trigonal InSiTe3 (P-31m, trigonal), Bi atom occupying a Si lattice site, 16.7% Bi by HSE06+D3(BJ) (remark: doubtful) => M_tot per cell 0.500 μ_B, max. atomic spin moment ms 0.091 μ_B
ZrSe2 (P63mc), Sb substituting for Se (site 2 of 2), 1 in 16 by LDA (remark: doubtful) => M_tot per cell 0.330 μ_B, max. atomic spin moment ms 0.056 μ_B
tetragonal Ti2Cr(101) surface (I4/mmm, tetragonal), 5.8 Å film by r2SCAN+rVV10 => mean density of states in a window of roughly ±0.2 eV centred on EF 1.356 states/eV per atom
cubic PtIn2 (Fm-3m, cubic) by SG4 => mean density of states in a window of roughly ±0.4 eV centred on EF 0.414 states/eV per atom
LiCl, (110) film, about 12 Å thick by PBEsol => ionization energy 5.89 eV
GaAl4P2As3 (I-4m2), (100) surface, 5.9 Å film by r2SCAN => ionization energy 5.66 eV
monoclinic ScTaO4 (P2/m, monoclinic), neutral Ta on the Sc site, 24-atom cell by HSE06+D3(BJ) (remark: doubtful: the moment doesn't fit the electron count, so bands are partly filled on this k-mesh) => calculated widest gap in the density of states around EF 4.077 eV, calculated E_LUMO − E_HOMO 0.000 eV, M_tot per cell 1 μ_B, max. atomic spin moment ms 0.639 μ_B
monoclinic Cd2Sn2P3As (C2, monoclinic) by PET-OMat-S+D3(BJ) (machine-learned potential) => bulk modulus B 59 GPa